Calculated properties

| crystal | space group | case | method | electronic density of states near the Fermi level (within about 0.4 eV) [states/eV per atom] | spin polarization near E$_{F}$ [%] | maximum local spin moment [μB] | strain energy [meV atom⁻¹] | mean in-plane stress σ$_{∥}$ (positive = tensile) [GPa] |
|---|---|---|---|---|---|---|---|---|
| Fe$_{3}$Co$_{2}$Ni$_{7}$ | C2, no. 5 | (001) in-plane biaxial strain of +2% | r2SCAN | 0.590 | -49.87 | 3.131 | 12.10 | 8.480 |